Compound & Space group & Functional & Result & measured \\
\hline
Cl$_{8}$H$_{4}$N$_{2}$S$_{6}$ & C2, monoclinic & r2SCAN+D4 & D$_{calc}$ 1.86 g/cm³ & - \\
Au$_{11}$Mn$_{3}$ & C2/m, monoclinic & r2SCAN meta-GGA & D$_{calc}$ 16.25 g/cm³; energy relative to the most stable decomposition products 3 meV per atom; cohesion energy 3.59 eV/atom; electronic density of states at the Fermi level N(E$_{F}$) 0.29 per eV per atom & - \\
lead tetrafluoride & I4$_{1}$/a, tetragonal & DFT (PBE) & D$_{calc}$ 4.97 g/cm³; energy relative to the most stable decomposition products -137 meV per atom; cohesion energy 3.34 eV/atom & PbF4 (I4/mmm): cohesive energy = 3.02 eV per atom (heats of formation); PbF4 (tetragonal, I4/mmm): density = 6.7 g/cm³ (298 K) \\
AgO$_{5}$Se$_{2}$ & C2/c, monoclinic & PBE+D3 & D$_{calc}$ 4.12 g/cm³ & - \\